First-principles data

- CaPtPdGa2 (P4/nmm), (100) surface, 4.1 Å film: HISS (remark: doubtful: it includes the strain energy of another functional's geometry) specific surface energy 1.1 J/m^2
- calcium rhodium boride (Ca2Rh6B) (Fm-3m, no. 225), (111) facet, 9.3 Å film: LDA (remark: doubtful: it includes the strain energy of another functional's geometry) specific surface energy 1.8 J/m^2
- GaAl4As2Sb3 (I-4m2), (100) surface, 6.3 Å film: LDA (remark: doubtful: it includes the strain energy of another functional's geometry) specific surface energy 0.8 J/m^2
- intermetallic Mg4NiAu2(10-10) slab (R-3m, no. 166), 6.4 Å film: r²SCAN+rVV10 specific surface energy 1.3 J/m^2
- Mn3Co5Ni2 (P4/mmm), (110) surface, 3.4 Å film: BEEF-vdW (remark: not the ground state; doubtful: it includes the strain energy of another functional's geometry) specific surface energy 2.0 J/m^2
- intermetallic BaCaGa(101) slab (P4/nmm, no. 129), 4.3 Å film: vdW-DF3-opt2 (remark: doubtful: it includes the strain energy of another functional's geometry) specific surface energy 0.6 J/m^2
- pyrite-type GeN2(110) slab, 8.3 Å film: MS-B86bl (remark: doubtful: the cell isn't fully relaxed) specific surface energy 2.3 J/m^2
- intermetallic RuFeRhGa(110) slab (F-43m, no. 216), 4.2 Å film: PBEsol specific surface energy 2.3 J/m^2
- Ag2Sn (I4/mmm), (100) surface, 3.6 Å film: r2SCAN specific surface energy 0.7 J/m^2
- palladium silicide (Pd2Si) (P4/nmm, no. 129), (100) facet, 9.3 Å film: PBEsol specific surface energy 1.5 J/m^2
- intermetallic ScPtAgIn(110) slab (F-43m, no. 216), 9.3 Å film: r²SCAN+SOC (remark: doubtful: it includes the strain energy of another functional's geometry) specific surface energy 1.2 J/m^2
- ZnAs2 (P43212), (001) surface, 14.5 Å film: SCAN+rVV10 (remark: doubtful: it includes the strain energy of another functional's geometry) specific surface energy 0.5 J/m^2